Simulation summary

[r2SCAN] intermetallic HfIr2Au (space group P4/mmm), recoil-free γ-ray resonance absorption by gold-197: QS(Au) = -0.38 mm/s, EFG tensor eigenvalue Vzz for Au = -3.59 ×10²¹ V/m², EFG asymmetry (Au) = 0.00
[DD-RSH-CAM] cubic CaF2, vanadium atom occupying a calcium lattice site: transition level ε(3+/2+) measured from the VBM = 2.36 eV
[r2SCAN] calcium copper silicide CaCuSi (space group P63/mmc): daylight transmission at 10 nm thickness = 33 %
[r2SCAN+rVV10] monolayer PtS2 on Ir(110): vacuum level shift on adding the 2D layer = 0.439 eV